melt-quenched amorphous Si0.58B0.33Ti0.09O1.84 by r2SCAN+rVV10 (remark: a learned potential made the glass) -> harmonic phonon specific heat at 500 K 1.01 J/(g K), harmonic phonon specific heat at 600 K 1.08 J/(g K)
a-Fe0.82P0.13Zr0.05 by DFT-r2SCAN (remark: a learned potential made the glass) -> harmonic phonon specific heat at 500 K 0.445 J/(g K), harmonic phonon specific heat at 600 K 0.449 J/(g K)
melt-quenched amorphous Te0.465Ge0.3Se0.155Si0.08 by DFT-HSE06 (remark: a learned potential made the glass) -> computed band gap (tail states excluded) 1.384 eV
melt-quenched amorphous La0.83Zr0.17Ox by r2SCAN+rVV10 (remark: a learned potential made the glass; this method failed its lab check; its conductivities tend to be low) -> harmonic Allen-Feldman heat conductivity at 300 K 0.765 W m⁻¹ K⁻¹, thermal diffusivity α at 300 K 0.353 mm²/s
a-W0.48Zr0.38Al0.14 by DFT-r2SCAN (remark: a learned potential made the glass) -> harmonic phonon specific heat at 500 K 0.193 J/(g K), harmonic phonon specific heat at 600 K 0.194 J/(g K)
melt-quenched amorphous Sn0.78Ga0.13Zn0.09Ox by r2SCAN+rVV10 (remark: a learned potential made the glass) -> harmonic phonon specific heat at 500 K 0.461 J/(g K), harmonic phonon specific heat at 600 K 0.477 J/(g K)
amorphous Sn72Mg15W13 oxide by r2SCAN+rVV10 (remark: a learned potential made the glass) -> mass density (ρ) 6.226 g/cm3, modulus of elasticity 107.398 GPa, average cation CN 5.605, average bond distance 2.031 Å, energy of formation -1.946 eV per atom
melt-quenched amorphous Te0.67Ga0.19Ge0.14 by r2SCAN+rVV10 (remark: a learned potential made the glass) -> electronic contribution to the dielectric constant 13.6, static dielectric constant 27.9